SrLaCuAlO$_5$ (Pbcm)
functional: r2SCAN+U
avg. Bader charge (Sr): 1.63 e
avg. Bader charge (La): 2.13 e
avg. Bader charge (Cu): 1.11 e
avg. Bader charge (Al): 2.55 e
avg. Bader charge (O): -1.48 e

AsBr5Cl6 (P-1)
functional: r2SCAN+rVV10
avg. Bader charge (As): 1.83 e
avg. Bader charge (Br): 0.09 e
avg. Bader charge (Cl): -0.38 e